DFT results

* 4H-SiC (P63mc), vacancy of C next to interstitial H, in its lowest form at each charge: DD-r2SCAN (remark: not checked against measurements) trace of the relaxation volume tensor for q = +1, E$_F$ at the VBM 1.3 Å^3, relaxation volume in charge state +1 with the Fermi level at the conduction band minimum 1.8 Å^3, slope of defect formation energy vs. (001) biaxial tensile strain, charge state +1, Fermi level at VBM 31 meV/%, lowest slope of formation energy vs. tensile strain among defect orientations, uniaxial stress along [100], charge +1, Fermi level at the valence band maximum -24 meV/%, maximum strain derivative of the defect formation energy over orientations, uniaxial tension along [100], charge state +1, Fermi level at the VBM 85 meV/%
* diamond cubic Si, Re$_{i}$ center, ground-state configuration in each charge state: DFT (r2SCAN) trace of the relaxation volume tensor for q = -1, E$_F$ at the VBM -2.0 Å^3, relaxation volume in charge state -1 with the Fermi level at the conduction band minimum 0.9 Å^3, slope of defect formation energy vs. (001) biaxial tensile strain, charge state -1, Fermi level at VBM 15 meV/%, linear coefficient of E$_f$(ε) for uniaxial stress in the [110] direction, ε > 0 in tension, charge state -1, ε$_F$ at the VBM 7 meV/%
* HfO2 (Pca21), Si on Hf's site next to a vacancy of O, in its lowest form at each charge: DD-r2SCAN (remark: not checked against measurements) V$_{rel}$ (q = 0) 0.7 Å^3, dE_f/dε for biaxial strain in the (001) plane, tension positive, q = 0 31 meV/%, strain derivative of the defect formation energy under uniaxial tension along [100], charge state 0 -33 meV/%